Q: What does DD-PBE0 on HSE06 geometries give for a lutetium–zirconium defect pair (Lu_Hf–Zr_Hf) in monoclinic hafnium oxide (charge +1, spin 1, about C1 symmetry, nucleus: O with 2 Hf at 2.04 to 2.09 Å and 1 Lu at 2.13 Å, 2.84 Å from the atom with the most spin)?
A: The isotropic ¹⁷O hyperfine coupling a is -4.62 MHz, the axial ¹⁷O hyperfine coupling b (A∥ = a + 2b) is -2.66 MHz, the quadrupole coupling eQVzz/h of ¹⁷O is 1.35 MHz and the net spin on the atom (in its Voronoi cell) is 0.055 electrons.

Q: What does DD-PBE0 on HSE06 geometries give for a hafnium–hafnium defect pair (Hf_Al–Hf_Al) in θ-alumina (#12) (charge +1, spin 1/2, on the Al site with 6 O at a mean 1.93 Å and the Al site with 6 O at a mean 1.93 Å, about Cs symmetry, nucleus: O with 1 Al at 1.74 Å and 2 Hf at 2.07 Å, 2.07 Å from the atom with the most spin)?
A: The isotropic ¹⁷O hyperfine coupling a is 2.56 MHz, the axial ¹⁷O hyperfine coupling b (A∥ = a + 2b) is -8.21 MHz, the quadrupole coupling eQVzz/h of ¹⁷O is -1.49 MHz and the net spin on the atom (in its Voronoi cell) is 0.084 electrons.

Q: What does PBEsol on HSE06 geometries give for Pt on Zr's site in monoclinic ZrO2 (P21/c) (charge -3, spin 1/2, about C1 symmetry, nucleus: O with 3 Zr at 2.10 to 2.19 Å and 1 Pt at 2.33 Å, 2.33 Å from the atom with the most spin) (remark: this charge is never the stable one)?
A: The isotropic ¹⁷O hyperfine coupling a is -72.9 MHz, the axial ¹⁷O hyperfine coupling b (A∥ = a + 2b) is -23.3 MHz, the quadrupole coupling eQVzz/h of ¹⁷O is -2.10 MHz and the net spin on the atom (in its Voronoi cell) is 0.154 electrons.

Task: estimate the DD-PBE0 on HSE06 geometries result for Si on Hf's site next to Ti on Hf's site in HfSiO4 (I41/amd) (charge +1, spin 1/2, about C1 symmetry, nucleus: O with 1 Si at 1.68 Å and 1 Hf at 2.16 Å, with the most spin).
Answer: isotropic ¹⁷O hyperfine coupling a -53.2 MHz, axial ¹⁷O hyperfine coupling b (A∥ = a + 2b) -122 MHz, quadrupole coupling eQVzz/h of ¹⁷O -13.2 MHz and net spin on the atom (in its Voronoi cell) 0.785 electrons

Q: What does r²SCAN on HSE06 geometries give for C on Si's site next to S on O's site in alpha-quartz SiO2 (P3221) (charge +1, spin 1/2, about C1 symmetry, nucleus: O with 2 Si at 1.61 to 1.62 Å, 2.96 Å from the atom with the most spin) (remark: in a test radical the isotropic part was over 25% off the all-electron value)?
A: The isotropic ¹⁷O hyperfine coupling a is -2.25 MHz and the axial ¹⁷O hyperfine coupling b (A∥ = a + 2b) is -4.58 MHz.

Task: estimate the DFT-HSE06 result for Pt on Ti's site in tetragonal SrTiO3 (I4/mcm) (charge -1, spin 1/2, about C1 symmetry, nucleus: O with 1 Ti at 1.88 Å, 1 Pt at 2.01 Å and 3 Sr at 2.63 to 2.90 Å, 2.01 Å from the atom with the most spin, mean of 2 alike) (remark: some of the distortion may be the host's own).
Answer: isotropic ¹⁷O hyperfine coupling a -14.2 MHz, axial ¹⁷O hyperfine coupling b (A∥ = a + 2b) -2.10 MHz, quadrupole coupling eQVzz/h of ¹⁷O -5.41 MHz, field-gradient asymmetry η 0.02, net spin on the atom (in its Voronoi cell) 0.011 electrons and net s spin on the atom (in its PAW sphere) 0.002 electrons

Task: estimate the PBEsol on HSE06 geometries result for a lithium–vacancy defect pair (Li_Ga–V_O) in monoclinic gallium oxide (charge +1, spin 1/2, on the Ga site with 4 O at a mean 1.84 Å and the O site with 3 Ga at a mean 1.91 Å, about C1 symmetry, nucleus: O with 1 Li at 1.87 Å and 2 Ga at 1.89 to 2.03 Å, with the most spin).
Answer: isotropic ¹⁷O hyperfine coupling a -27.8 MHz, axial ¹⁷O hyperfine coupling b (A∥ = a + 2b) -90.5 MHz, quadrupole coupling eQVzz/h of ¹⁷O -7.26 MHz and net spin on the atom (in its Voronoi cell) 0.597 electrons

Task: estimate the DD-PBE0 on HSE06 geometries result for substitutional zirconium on the magnesium site (Zr_Mg) in magnesium oxide (charge 0, spin 1, about D4h symmetry, nucleus: O with 6 Mg at 2.08 to 2.12 Å, 4.73 Å from the atom with the most spin, mean of 8 alike).
Answer: isotropic ¹⁷O hyperfine coupling a -0.45 MHz, axial ¹⁷O hyperfine coupling b (A∥ = a + 2b) -0.13 MHz, quadrupole coupling eQVzz/h of ¹⁷O 0.31 MHz and net spin on the atom (in its Voronoi cell) 0.001 electrons

Q: What does DD-PBE0 on HSE06 geometries give for substitutional mercury on the germanium site (Hg_Ge) in rutile germanium dioxide (#136) (charge +1, spin 1/2, about D2h symmetry, nucleus: O with 3 Ge at 1.86 to 1.89 Å, 4.38 Å from the atom with the most spin, mean of 2 alike)?
A: The isotropic ¹⁷O hyperfine coupling a is -12.5 MHz, the axial ¹⁷O hyperfine coupling b (A∥ = a + 2b) is -7.19 MHz, the quadrupole coupling eQVzz/h of ¹⁷O is 8.12 MHz and the net spin on the atom (in its Voronoi cell) is 0.039 electrons.

Q: What does r²SCAN on HSE06 geometries give for an aluminum–tungsten defect pair (Al_Zr–W_Hf) in HZO (#7) (polar orthorhombic phase, Hf and Zr in alternate (001) planes, charge -2, spin 3/2, about C1 symmetry, nucleus: O with 1 Hf at 2.03 Å and 2 Zr at 2.03 to 2.14 Å, 2.89 Å from the atom with the most spin) (remark: in a test radical the isotropic part was over 25% off the all-electron value)?
A: The isotropic ¹⁷O hyperfine coupling a is -7.56 MHz and the axial ¹⁷O hyperfine coupling b (A∥ = a + 2b) is -0.85 MHz.

Q: What does DFT-HSE06 give for Si on Y's site next to interstitial H in cubic Y2O3 (Ia-3) (charge +1, spin 1/2, on the Y site with 6 O at a mean 2.28 Å, about C1 symmetry, nucleus: O with 1 Si at 1.66 Å and 3 Y at 2.37 to 2.68 Å, 1.66 Å from the atom with the most spin) (remark: this charge is never the stable one)?
A: The isotropic ¹⁷O hyperfine coupling a is -41.6 MHz, the axial ¹⁷O hyperfine coupling b (A∥ = a + 2b) is -8.27 MHz, the quadrupole coupling eQVzz/h of ¹⁷O is -3.68 MHz, the field-gradient asymmetry η is 0.41, the net spin on the atom (in its Voronoi cell) is 0.051 electrons and the net s spin on the atom (in its PAW sphere) is 0.005 electrons.